DFT results

r2SCAN gives the Mn-Ru-Pd compound MnRuPd2 (Pmmm) (remark: not the ground state; doubtful) a net spin moment of 0.63 μB/atom. B3LYP gives cadmium manganese telluride (Cd3MnTe4) (Pmm2) (+1.5% equibiaxial strain in (001)) a maximum site-projected spin moment of 4.433 μB. optB88-vdW predicts that Zn3S2Se (P3m1) (+1.5% equibiaxial strain in (0001)) has a hole effective mass mh* harmonically averaged over directions of 0.385 mₑ, an E(ε) − E(0) of 3.673 meV atom⁻¹ and an average of the two in-plane principal stresses (tension taken as positive) of 1.920 GPa. PBEsol gives Pb2HfSnO6 (P4/mmm) (on the lattice of Pb2TiSnO6) (remark: doubtful) an electron effective mass m* of 0.26 mₑ.